Crystal & Case & Functional & Remark & Result \\
\hline
the reaction Rh(acac)(cod)* → Rh(cyclo[CH2CH2CHCHCH2CHCHCH])(acac)* + H* on Rh(211) precovered with 5.6 Al per nm² & 1.78 nm² cell, acac: acetylacetonate, cod: 1,5-cyclooctadiene & harmonic transition-state theory on RPBE//rev-vdW-DF2 & may be too fast, as any rise to the separated fragments isn't counted & common logarithm of the reaction probability per molecule striking the surface from the gas at 300 °C -18.3 \\
reaction Ru(C2H5)Cp(CO)2* → Ru(C2H5)Cp(CO)* + CO* on Ru(0001) precovered with 5.0 C2H5 per nm² & 1.59 nm² cell & harmonic transition-state theory on rev-vdW-DF2 & this method missed its lab check on clean surfaces' barriers; the layer rearranges into a higher form than its reference, and a lower one may exist; the search may have missed a lower arrangement of the layer; any barrier to entering the layer is left out; may be too fast, as any rise to the separated fragments isn't counted & log10 of the reactive sticking probability at 300 °C, assuming no blocking by the layer -3.7 \\
the reaction HCOOH* → CHOH* + O* on Ir(111) precovered with 2.5 Me-amd per nm² & 1.61 nm² cell, Me-amd: N,N'-dimethylacetamidinate & harmonic transition-state theory on RPBE//rev-vdW-DF2 & any barrier to entering the layer is left out & log10 of the reactive sticking probability at 300 °C, assuming no blocking by the layer -17.1 \\
the reaction MoHCp(CO)3* → MoH(CO)3* + (Cp)* on Mo(110) precovered with 1.7 (Cp) per nm² & 1.75 nm² cell & harmonic transition-state theory on r2SCAN+rVV10//rev-vdW-DF2 & the same calculation in rev-vdW-DF2 missed its lab check on clean surfaces' barriers; only an estimate, as no saddle converged; may be too fast, as any rise to the separated fragments isn't counted & log10 of the reactive sticking probability at 300 °C, assuming no blocking by the layer 0.0 \\
MoI4(a) → MoI3(a) + I(a) on Si-terminated t-MoSi2(112) predosed to a coverage of 8.1 Cl atoms/nm² & 1.24 nm² cell & harmonic transition-state theory on optB88-vdW//rev-vdW-DF2 & the same calculation in rev-vdW-DF2 missed its lab check on clean surfaces' barriers; the layer has a lower arrangement that the search missed; the surface itself rearranges; the layer rearranges into a higher form than its reference, and a lower one may exist; may include a further rebuilding of the surface; no saddle, and the path may rise further; may be too fast, as any rise to the separated fragments isn't counted & log10 of the reactive sticking probability at 300 °C, assuming no blocking by the layer -18.1 \\